[hybrid DFT (HSE06)] beta-Si3N4 (space group P63/m), Tc on Si's site, net spin 0 μB at charge -1 and 1 μB at charge -2 (remark: such values missed their lab check): emission width at 0 K (hole capture at charge -2) = 0.54 eV
[DFT (r2SCAN)] orthorhombic Cu3Sn (space group Pmmn), D0a structure, axes b < c < a, in tension along [001], other stresses relaxed: transverse strain (along [100], at 15% tensile strain) = -3.6 %, transverse strain (along [100], at 16.2% tensile strain) = -4.0 %, transverse strain (along [100], at 17.5% tensile strain) = -4.5 %
[rev-vdW-DF2] elementary reaction cyclo[CH(SiI)CHCHCHCH]_ads → cyclo[CH(Si)CHCHCHCH]_ads + I_ads over Mo/Si-terminated tetragonal-phase MoSi2(110) (remark: not checked against measurements): reaction energy (each species adsorbed separately) = 0.30 eV
[LAK on r2SCAN geometries] amorphous indium gallium oxide with an atomic In:Ga ratio of 1:1, Ga atom (bonded to 4 O; 3.35 Å from the defect) at an O vacancy with one H 2.1 Å away (charge -1; as H on metal; the missing O was bonded to 3 Ga; the metals nearest to the vacant site are Ga at 1.7 Å, In at 1.7 Å, Ga at 2.7 Å, Ga at 3.3 Å and Ga at 3.4 Å) (remark: such values missed their lab check; a learned potential made the glass; metals trap two of the electrons, and in HSE06 such forms are almost never as stable as charge +1; includes a lasting rearrangement of the glass): quadrupole coupling C_Q of ⁷¹Ga = 22.4 MHz
[DFT (r2SCAN)] amorphous In-Ga oxide (In:Ga = 1:2), In atom (bonded to 6 O at 2.10 to 2.33 Å), defect-free, quenched sample 4 (remark: such values missed their lab check, which had only other elements; a learned potential made the glass): quadrupole coupling C_Q of ¹¹⁵In = -154 MHz, field-gradient asymmetry η = 0.37
[optB86b-vdW on r2SCAN geometries] PtAl2 (space group Fm-3m), Ni on Pt's site, rich limits set by the pure elements or spontaneous vacancies, ignoring other compounds (remark: not checked against measurements): solution energy (Pt-rich, Ni from bulk Ni) = 1.35 eV, solution energy (Al-rich, Ni from bulk Ni) = -1.30 eV
[DFT (r2SCAN)] a-InGaZnO (In:Ga:Zn = 1:4:1), O atom (bonded to 3 Ga; 3.16 Å from the defect) at interstitial H (charge -1; as a hydroxyl; nearest metals Ga at 2.3 Å, Ga at 2.5 Å, Ga at 2.5 Å, Ga at 2.6 Å and Ga at 2.7 Å) (remark: such values missed their lab check; a learned potential made the glass; it may ionize in a larger cell; metals trap two of the electrons, and in HSE06 such forms are almost never as stable as charge +1): quadrupole coupling C_Q of ¹⁷O = 4.62 MHz, field-gradient asymmetry η = 0.55
[r2SCAN+rVV10] adsorbate-free Mo(110), band of the in-plane vibration of H bonded to three Mo (mixed with the up-and-down vibration of H bonded to three Mo; 2 modes per cell) at the reacting site before the step SiH3* → SiH2* + H* (earlier: SiH4 dissociates at its bond to H), 1.1 nm² cell (remark: such values missed their lab check in r2SCAN+rVV10): harmonic wavenumber (intensity-weighted mean) = 767 cm-1, harmonic wavenumber with D in place of H = 543 cm-1
[DFT (r2SCAN)] non-crystalline In2O3, O atom (neighbours In at 2.09 Å (which has 6 O), In at 2.09 Å (6 O), In at 2.11 Å (5 O); 3.87 Å from the defect) at an O vacancy holding one H (charge -1; as H on metal; the missing O was bonded to 3 In; nearest metals In at 1.7 Å, In at 1.9 Å, In at 2.2 Å, In at 3.3 Å and In at 3.7 Å) (remark: such values missed their lab check; a learned potential made the glass; the structure isn't a minimum in HSE06; it may ionize in a larger cell; metals trap two of the electrons, and in HSE06 such forms are almost never as stable as charge +1; the sign means little, as η is near 1): quadrupole coupling C_Q of ¹⁷O = -1.58 MHz, field-gradient asymmetry η = 0.98
[r2SCAN+rVV10] α-cristobalite SiO2(101) surface with 4.9 single silanol groups per nm², band of the bend of CH bonded to two C and Mg (mixed with the C-C stretch of CH bonded to two C and Mg; the 2nd highest in wavenumber of 4 such; 2 modes per cell) at the reacting site after the step O-SiMe3* + MgCp2 → O-Mg(C5H5)* + Si(C5H5)Me3 (earlier: SiMe3(NMe2) binds at O-H and loses NMe2 as HNMe2), 1.6 nm² cell (remark: such values missed their lab check in r2SCAN+rVV10; the product may have lower forms): harmonic wavenumber (intensity-weighted mean) = 1023 cm-1, harmonic wavenumber with D in place of H = 778 cm-1
[PBE0-D3(BJ)/SMD//B3LYP-D4 with 12 explicit outer waters] binding of Br⁻ to [Fe(H2O)6]²⁺ in aqueous solution to form [FeBr(H2O)5]⁺ and H2O (remark: the same calculation in ωB97M-V/SMD missed its lab check; the method's mean absolute error on like measurements is 3.3 log units): log10 of the binding constant at 25 °C = 1.1
[LAK + defect scattering theory] Ti5Si3 (space group P63/mcm), N at a vacancy of Si near Si on Ti's site, replacing one 4d Ti atom (remark: not checked against measurements; only the initial slope, as a whole at.% may add far less; probably only metastable against splitting into two defects): residual resistivity in the dilute limit (averaged over directions) = 117 μΩ cm per at.%
[HSE06 on r2SCAN+rVV10 geometries] polar orthorhombic (Pca21) Hf0.5Zr0.5O2 with Zn on 3.12% of the cation sites and compensating vacancies on 1.56% of the O sites, (111) film at -2% biaxial strain, one quasi-random Zr16Hf15ZnO63 cell, uniform polarization reversal with oxygen crossing the cation planes, through Pbcm (remark: not checked against measurements): switching barrier = 155.5 meV per formula unit
[HSE06 on r2SCAN geometries] amorphous In-Ga oxide (In:Ga = 1:5), Ga atom (bonded to 5 O at 1.88 to 1.98 Å) (the lower in coupling of 2 such), defect-free, quenched sample 7 (remark: such values missed their lab check; a learned potential made the glass): quadrupole coupling C_Q of ⁷¹Ga = 15.6 MHz
[RPBE//r2SCAN+rVV10] Si(100) 2×1 with each dimer OH-capped on one atom and H-capped on the other, the OH-capped atoms all on the same side of the row, etch step (*Si)2(*SiH)Si(OH) + HF(g) + H2O(g) → (*Si)2SiF(OH) + *SiH2 + H2O(g) (HF breaking the Si-Si dimer bond, with H2O as the proton's relay), 1.18 nm² cell (remark: not checked against measurements; the surface is metastable, as it has a lower form): co-adsorption energy of both molecules before reaction (negative if bound) = -0.72 eV
[rev-vdW-DF2//r2SCAN+rVV10] Si0.5Ge0.5(100)-(2×1), with one H on each dimer atom, etch step (*Ge)2(*SiH)Ge• + SF6(g) → (*Ge)2(*SiH)GeF + SF5(g) (the dangling bond taking F from SF6), 1.22 nm² cell (remark: not checked against measurements; one random arrangement of the alloy): adsorption energy before reaction (negative if bound) = -0.22 eV, reaction energy (from the separated reactants to the separated products) = -0.71 eV, reaction energy (from the separated reactants to the adsorbed products, before desorption) = -1.10 eV, desorption energy of the gaseous product = 0.39 eV
[binary-encounter-Bethe (BEB) theory on Hartree-Fock orbitals with an ωB97M-V threshold] gaseous Nb(O)Et3, name: triethyloxoniobium (remark: not checked against measurements): electron-impact ionization rate coefficient (Maxwellian electrons, kT = 2 eV) = 6.1e-16 m³/s, electron-impact ionization rate coefficient (Maxwellian electrons, kT = 3 eV) = 4.6e-15 m³/s, electron-impact ionization rate coefficient (Maxwellian electrons, kT = 5 eV) = 2.9e-14 m³/s, electron-impact ionization rate coefficient (Maxwellian electrons, kT = 10 eV) = 1.5e-13 m³/s
[RPBE//rev-vdW-DF2] surface reaction Co(CO)2(NO)_ads → Co(CO)(NO)_ads + CO_ads at the Co/Si-terminated (110) surface of CoSi2 (remark: the saddle has no imaginary mode on a rigid slab): activation barrier from the adsorbed reactant = 0.00 eV
[CCSD(T)//ωB97X-D3(BJ)] gas-phase dissociation CuCp(CO) → CuCp + CO (remark: not checked against measurements): bond dissociation energy at 0 K = 2.10 eV
[r2SCAN+rVV10] adsorbate-free Ir(111), band of the C-O stretch of CO bonded to three Ir (one mode per cell) at the reacting site after the step CoCp(CO)2 → Co(C5H5)(CO)* + CO*, 1.0 nm² cell (remark: such values missed their lab check in r2SCAN+rVV10; the product may have lower forms): harmonic wavenumber = 1726 cm-1, harmonic wavenumber with D in place of H = 1726 cm-1
[r2SCAN+rVV10] Li-doped polar orthorhombic Hf0.5Zr0.5O2 (Pca2₁) with Li on 6.25% of cation sites and charge-compensating vacancies on 4.69% of O sites, stress-free, one quasi-random Hf15Zr15Li2O61 cell (remark: the polar phase is strongly distorted): effective coordination number of O = 3.4, mean bond length of O = 2.125 Å
[PBEsol on r2SCAN geometries] orthorhombic RhSi (space group Pnma), migration of the Si vacancy, self-diffusion, axes b < a < c, rich limits set by the pure elements or spontaneous vacancies, ignoring other compounds (remark: the same calculation in r2SCAN missed its lab check; a lower path may be missing; diffusion in real samples may be far faster): activation energy of diffusion with equilibrium vacancies (Rh-rich) = 2.70 eV, activation energy of diffusion with equilibrium vacancies (Si-rich) = 4.47 eV
[HSE06-D3(BJ)//r2SCAN+rVV10] bare β-Ga2O3(010), reaction GaCl3(NMe3)* + 3 H* (on O) → Ga vacancy holding 3 H + GaCl3(NMe3)(g) at a top Ga atom (originally bonded to 3 O), 1.37 nm² cell (remark: not checked against measurements; a state may be metastable; the surface is metastable, as it has a lower form): desorption energy of the etch product = 2.92 eV
[RPBE] diffusion of the Si vacancy along the (112)[1-10] symmetric tilt grain boundary in C11b WSi2 (remark: not checked against measurements): segregation energy from the same defect in bulk WSi2 (negative if bound) = -1.16 eV